Calculated properties

DFT-PBEsol predicts that Cu grain-boundary diffusion in the Σ = 11 (113)[11̄0] symmetric tilt GB of FCC Ir (remark: the same calculation in r2SCAN missed its lab check) has a migration energy of the substitutional copper–iridium vacancy complex along [11̄0] of 1.36 eV and a migration energy of the substitutional copper–iridium vacancy complex along [332̄] of 2.44 eV.